## diamond-cubic Ge (space group Fd-3m), (001) surface, 8.5 Å film, hydrogen-capped
PBEsol results
theoretical direct band gap: 1.196 eV